[r2SCAN+U] MnIn(PO4)2 (C2/m): magnetic moment = 0.00 μB per atom